DFT results

Task: estimate the GGA-PBE result for Mo₂W₂NbTa [#38] (+1% strain applied along the [010] axis).
Answer: density of states within about 0.2 eV of the Fermi level 0.491 states/eV per atom

Q: What does DFT-LDA give for PbCdSSe [#25]?
A: The volume is 30.3 Å³/atom.

Q: What does PBE+U give for TaNiAgO₄ [#95]?
A: The lattice constant a is 6.486 Å and the lattice constant c is 8.474 Å.

Q: What does DFT-LDA give for BiZr₃ [#194] (remark: doubtful: it includes the strain energy of another functional's geometry)?
A: The formation energy is -0.24 eV/atom.

Q: What does DFT-LDA give for Co₄NbTa [#166] (opposite spins on successive (112̄0) layers)?
A: The density of states within about 0.4 eV of the Fermi level is 1.485 states/eV per atom and the largest spin moment on one atom is 0.003 μB.

Task: estimate the MACE-MPA-0 (machine-learned potential) result for CoPd₃Se₂Te₂ [#156] (-1.2% equibiaxial strain in (0001)).
Answer: energy relative to the unstrained cell 2.026 meV/atom and mean in-plane stress, positive in tension -1.357 GPa

Q: What does GGA-PBE give for Ru₂CaGe₂ [#139]?
A: The density of states within about 0.2 eV of the Fermi level is 0.471 states/eV per atom.

Q: What does WC give for Co₂Hf [#227] (same cell size and shape as TiCo₂)?
A: The magnetic moment is 0.00 μB/atom.